Simulation summary

InBS2 (No. 166) | DFT-r2SCAN | ω_LO,max: 752 1/cm
terbium cobaltite (No. 62) | r2SCAN+U | ω_LO,max: 691 1/cm
NiSi3P4 (No. 121) | DFT-r2SCAN | ω_LO,max: 519 1/cm
Y3MnAlS7 (No. 173) | r2SCAN and HSE06 | ω_LO,max: 499 1/cm
Bi3ScO6 (No. 148) | DFT-r2SCAN | ω_LO,max: 631 1/cm
BaMnB2O5 (No. 14) | r2SCAN+U and HSE06 | ω_LO,max: 1470 1/cm
LaRhTe (No. 216) | r2SCAN and r2SCAN+rVV10 | ω_LO,max: 167 1/cm
NiInF6 (No. 2) | r2SCAN+U and HSE06 | ω_LO,max: 674 1/cm
beta-lead orthovanadate | DFT-r2SCAN | ω_LO,max: 916 1/cm
SrSF (Cmce) | DFT-r2SCAN | ω_LO,max: 348 1/cm
Sb2TeSe2 (No. 160) | r2SCAN and r2SCAN+rVV10 | ω_LO,max: 195 1/cm
NaErO2 (C2/c) | DFT-r2SCAN | ω_LO,max: 594 1/cm